| formula | space group | system | method | remark | result |
|---|---|---|---|---|---|
| cubic BAs | F-43m | Fe on B's site, charge +1, no free-carrier scattering, 1e20 defects/cm³ | PBEsol (partly with r2SCAN force constants) + T-matrix and Boltzmann transport | the same calculation in r2SCAN missed its lab check on dopants that give free carriers; from a small supercell, whose images affect the defect strongly | mean rate of pure mass-difference scattering of phonons by defects at 1.5 THz 0.10 ns⁻¹; mean rate of pure mass-difference scattering of phonons by defects at 2 THz 0.36 ns⁻¹; mean rate of pure mass-difference scattering of phonons by defects at 3 THz 3.0 ns⁻¹; mean rate of pure mass-difference scattering of phonons by defects at 4 THz 21 ns⁻¹; mean rate of pure mass-difference scattering of phonons by defects at 6 THz 13 ns⁻¹; mean rate of pure mass-difference scattering of phonons by defects at 8 THz 5.5 ns⁻¹ |
| melt-quenched amorphous InGaZnO4 (quench rate 3 K/ps) | - | Zn atom (with a share of the trapped electrons; neighbours O at 2.08, 2.09 and 2.12 Å; nearest metal Ga at 2.38 Å; 4.52 Å from the defect) at interstitial H (charge -1; as a hydroxyl; nearest metals Zn at 2.5 Å, Ga at 2.7 Å, Ga at 2.8 Å, Zn at 2.8 Å and In at 2.9 Å) | r2SCAN ΔSCF | not checked against measurements; a learned potential made the glass; metals trap two of the electrons, and in HSE06 such forms are almost never as stable as charge +1; without the cell's charged background, about 0.2 eV higher per unit of positive charge | Zn 2p core-level binding energy shift relative to the Zn average in the defect-free film 0.10 eV |
| amorphous HfO2 with 6.7 OH per nm² | - | surface Hf atom (bonded to 6 O, and to 2 O of the adsorbate; 3.1 Å below the adsorbate-free surface's top heavy atom) beside reacted tBuCOOH (split into C5H9O2 (on Hf) and H (on O)), coverage 0.84 per nm² | PBEsol ΔSCF on r2SCAN+rVV10 geometries | its lab check passed, but had no case like this; one small patch, and a learned potential made the glass; other products may be lower; less sure for a transition metal in a compound | binding energy offset of the hafnium 4f7/2 photoemission peak from the substrate's own peak 0.37 eV |
| rhenium–lead neutral-atom pair in isolation | - | lowest state found, referenced to the free atoms | scalar-relativistic LDA | not checked against measurements; lacks spin-orbit coupling, which matters here | interatomic potential energy U(r) at r = 2 Å 1.086 eV; interatomic potential energy U(r) at r = 2.2 Å -2.164 eV; interatomic potential energy U(r) at r = 2.4 Å -3.239 eV |
| gaseous Te(SiH3)Cl | - | name: chloro(silyl)tellurium | binary-encounter-Bethe (BEB) theory on Hartree-Fock orbitals with an ωB97M-V threshold | not checked against measurements | maximum total electron ionization cross section σ_max 12.6 Å²; electron ionization (EI) cross-section peak energy 59 eV |
| C6Li | P6/mmm, no. 191 | - | PBEsol + Boltzmann transport | the same calculation in r2SCAN missed its lab check | a-axis phonon-limited resistivity at 673 K 12.3 uOhm cm; electrical resistivity due to phonon scattering at 673 K, current along c 79.3 uOhm cm; ρph,avg at 673 K (average over directions) 17.2 uOhm cm |
| hydroxylated monoclinic ZrO2(-111), with 4.5 bridging OH per nm² | - | reaction O-H* + MoO2Cl2 → O-MoO2Cl* + HCl at a full inhibitor layer of butylphosphonic acid (bound by BuPO3H2 + OH* → PC4H10O3* + H2O; 4.5 per nm²), less one molecule per cell,, 1.33 nm² cell, gas at 10 Pa | transition-state theory on r2SCAN+rVV10 | not checked against measurements; from a constrained structure, not a true saddle; the reference layer relaxed to a lower form; with estimated vibrations | log10(net TOF / s⁻¹) at 250 °C, without competing reactions -4.0; log10(net TOF / s⁻¹) at 400 °C, without competing reactions -3.5; log10(net TOF / s⁻¹) at 550 °C, without competing reactions -3.1 |
| sinoite (disilicon dinitride oxide) | - | silicon-site chromium, charge-state-specific ground-state geometry | r²SCAN | the supercell may bias an open shell's anisotropy; not checked against measurements | linear strain dependence of the formation energy under in-plane biaxial tension on (001), defect charge -2, Fermi level pinned at the valence band edge -256 meV/%; dE_f/dε (uniaxial stress ∥ [100], tensile ε > 0, q = -2, EF = E_VBM) -137 meV/% |
| MoO(OH)Cl2 on Si-terminated Mo3Si(110) | - | - | rev-vdW-DF2 | - | q_Bader(ads) -2.10 e; ΔΦ (after minus before adsorption) at one adsorbate per 1.35 nm² 0.42 eV; largest harmonic frequency of the adsorbed species 3401 cm⁻¹ |
| amorphous Al2O3 surface with OH at an areal density of 7.2 nm⁻² | - | N atom (bonded to 2 N) of intact adsorbed benzotriazole, surface coverage 0.90 nm⁻² | r2SCAN on r2SCAN+rVV10 geometries | one small patch, and a learned potential made the glass; the surface is metastable, as it has a lower form | ground-state q_Bader(N) -0.06 e; atoms-in-molecules (AIM) charge on N with the core vacancy present and its charge counted -0.37 e; increase in the adsorbate's Bader electron population with the core hole (an overestimate of the charge transfer) 0.12 |
| non-crystalline In–Ga–Zn oxide with [In]:[Ga]:[Zn] = 2:1:3 | - | O atom (bonded to 2 In and 2 Zn at 1.98 to 2.21 Å) (the lower in coupling of 2 such), defect-free, melt-quenched sample 2 | LAK on r2SCAN geometries | such values missed their lab check; a learned potential made the glass | C_Q (e²qQ/h) of ¹⁷O -2.12 MHz |
| silicon | Fd-3m, no. 227 | under [110] uniaxial compressive stress | r²SCAN | - | lateral strain normal to both the load axis and [001] at 12% axial compression 1.5 %; lateral strain normal to both the load axis and [001] at 14% axial compression 2.2 %; lateral strain normal to both the load axis and [001] at 15% axial compression 2.9 %; lateral strain normal to both the load axis and [001] at 16% axial compression 3.6 % |
| indium nitride | P6_3mc, no. 186 | I1 stacking fault on (0001), ε∥ = +2% (biaxial, in-plane, tension positive), repeat distance 48 Å | r²SCAN | not checked against measurements | calculated bandgap narrowing 0.081 eV; ΔEv relative to the perfect crystal 0.078 eV; conduction band offset relative to the perfect crystal (positive upward) -0.003 eV |
| monoclinic (P21/c) HfO2 with Ce on 6.25% of the cation sites | - | clamped to the polar phase's (111) plane at +3% biaxial strain, in its own lowest orientation, one quasi-random Hf30Ce2O64 cell | r2SCAN+rVV10 | - | cell volume normalized per cation site 34.12 Å³; mean in-plane stress (tensile positive) 0.8 GPa |
| formation of the Cl⁺ fragment ion from gaseous RhFCl2⁺ by neutral loss of RhFCl | - | - | ωB97M-V//ωB97X-D3(BJ) | not checked against measurements; a ground state's spin is unsure | ΔE of dissociation at 0 K 4.20 eV |
| bare GaAs(110) | - | band of the Hf-Cl stretch of Cl bonded to Hf (the higher in wavenumber of 2 such; one mode per cell) at the reacting site after the step HfCl4 → HfCl3* + Cl*, 1.4 nm² per periodic cell | r2SCAN+rVV10 | not checked against measurements; the product may have lower forms | surface-normal component of the infrared intensity per cell 28 km/mol |
| V_O with added F near the a-Al2O3/a-InGaZn4O7 interface | - | distance from interface 1 into the amorphous InGaZn4O7: 1.0 Å | HSE06 | one site in one model; a lower structure may be missing; not checked against measurements | ΔE of the passivation reaction with F2 molecules as reference, EF = midgap of a-InGaZn4O7 (ΔE < 0 exothermic) -3.52 eV; reaction energy for passivating the defect with HF and liberating 1/2 H2, Fermi level at the middle of the amorphous InGaZn4O7 band gap (exothermic negative) -0.61 eV |
| polar dissociation of an isolated PCl3 molecule to PCl2⁺ and Cl⁻ by electron impact | - | - | PBE0-D3(BJ)//ωB97X-D3(BJ) | not checked against measurements | 0 K thermochemical threshold energy 8.42 eV |
| 4H-silicon carbide | P6_3mc, no. 186 | carbon-site oxygen next to a silicon vacancy, 4H polytype, charge +1, spin 3/2, on the hexagonal site of C and the quasi-cubic site of Si, about Cs symmetry, nucleus: C with 4 Si at 1.88 to 1.90 Å, 2.9 Å from the atom with the most spin, mean of 3 alike | r2SCAN on HSE06 geometries | a state with opposed spins is lower; not HSE06's ground state; in a test radical the isotropic part was over 25% off the all-electron value | ¹³C Fermi contact term a 8.06 MHz; ¹³C anisotropic hyperfine parameter b (A∥ = a + 2b) 1.85 MHz |
| elementary step SiH3SiH2SiH2* → SiH3SiH2* + SiH2* on NiSi(111) with mixed Ni/Si termination | - | - | harmonic transition-state theory on RPBE//rev-vdW-DF2 | the surface itself rearranges | log10 kf(200 °C) in s⁻¹ 6.0; log10 kf(300 °C) in s⁻¹ 7.1; log10 kf(400 °C) in s⁻¹ 7.8; log10 of the backward rate constant in site⁻¹ s⁻¹ at 300 °C and unit coverages 0.9 |
| non-crystalline La2O3 | - | one H2O molecule | r2SCAN+rVV10 | not checked against measurements; a learned potential made the glass; for the intact gas, which may also react with the glass; in some cells a structure isn't fully relaxed, or the energy may include a settling of the glass | solution energy at the most stable site (relative to the free gas, negative if bound, median of 4 cells) -1.14 eV; ZPE-corrected solution energy at the most stable site (relative to the free gas, negative if bound, median of 4 cells) -1.06 eV |
| interstitial Na in PSG, P/Si = 0.125 | - | EF at midgap | r2SCAN+rVV10 on r2SCAN geometries | not checked against measurements; the glass is a bond-switching model | energetically favoured charge state 1 e |
| non-crystalline In–Ga–Zn oxide with [In]:[Ga]:[Zn] = 2:1:2 | - | In atom (bonded to 5 O; to 4 O without the defect; 2.84 Å from the defect) at interstitial H (charge -1; as a hydroxyl; nearest metals Zn at 2.6 Å, In at 2.7 Å, In at 2.7 Å, In at 2.8 Å and Zn at 3.0 Å) | LAK on r2SCAN geometries | such values missed their lab check, which had only other elements; a learned potential made the glass; metals trap two of the electrons, and in HSE06 such forms are almost never as stable as charge +1; includes a lasting rearrangement of the glass | C_Q (e²qQ/h) of ¹¹⁵In 130 MHz |
| amorphous In-Ga oxide (In:Ga = 1:1) | - | O atom (neighbours Ga at 1.81 Å (which has 4 O), In at 2.08 Å (5 O), In at 2.20 Å (6 O); 2.58 Å from the defect) at interstitial H (charge -1; as H on metal; nearest metals In at 1.8 Å, Ga at 2.7 Å, In at 2.8 Å, Ga at 2.9 Å and Ga at 3.1 Å) | r2SCAN ΔSCF | not checked against measurements; a learned potential made the glass; usually not the lowest form at this charge; without the cell's charged background, about 0.2 eV higher per unit of positive charge | O 1s core-level binding energy shift relative to the O average in the defect-free film -0.45 eV |